Calculated properties

Q: What does HSEsol give for a neutral Cu-on-Ni antisite in NiCoCuS4 [Imma] (simulation box of 28 atoms)?
A: The DOS near E_F (about ±0.4 eV) is 0.245 states/eV per atom.